Q: What does HSE06 hybrid DFT give for vanadium (V, which isn't a vacancy) on Hf's site in HfSiO4 [I41/amd] (charge -1, spin 1, about Cs symmetry, nucleus: O with 1 Si at 1.62 Å, 1 V at 2.16 Å and 1 Hf at 2.21 Å, 2.16 Å from the atom with the most spin)?
A: The isotropic ¹⁷O hyperfine coupling a is 1.24 MHz, the axial ¹⁷O hyperfine coupling b (A∥ = a + 2b) is 0.53 MHz, the quadrupole coupling eQVzz/h of ¹⁷O is 3.21 MHz, the field-gradient asymmetry η is 0.85, the net spin on the atom (in its Voronoi cell) is 0.017 electrons and the net p spin on the atom (in its PAW sphere) is 0.002 electrons.

Q: What does PBE0-D3(BJ) on r2SCAN+rVV10 geometries give for the reaction Si-O + HCl → Si-Cl + H-O of one molecule with one Si-O bond in densified a-SiO2 (for one 1.64 Å Si–O bond chosen for its low-energy transition state, attacked Si coordinated by 4 O, leaving O by 2 Si, Si–O–Si angle 133°) (remark: the glass is a bond-switching model; a higher saddle may lie on the way)?
A: The calculated gap of the cell at Γ (at the transition state) is 6.99 eV.

Q: What does PBE0-D3(BJ)//ωB97X-D3(BJ) give for the gas-phase insertion TaH3Cp2 + SiF2 → TaH2(SiHF2)Cp2 (remark: the same calculation in ωB97M-V missed its lab check on activation energies)?
A: The activation enthalpy at 298 K (from separated reactants, singlet path) is -33.8 kJ/mol.

Task: estimate the PBEsol ΔSCF on r2SCAN geometries result for a complex of a Ga-for-Mg substitution and an O monovacancy in B1 magnesium monoxide (charge -1, atom: Mg with 5 O at 2.10 to 2.14 Å, 2.1 Å from the defect) (remark: such values missed their lab check, which had only other elements; the frozen core may make Mg's shifts 10 to 20% too large; less sure, as charge may have moved towards the hole).
Answer: core-level Mg 2p binding-energy shift (relative to the perfect crystal) -1.07 eV